{"compound": "BiSbS3", "space_group": "C2/m", "system": "2D sheet, 2 layers", "method": "r2SCAN+D3(BJ)", "valence band maximum below the vacuum level [eV]": 5.87}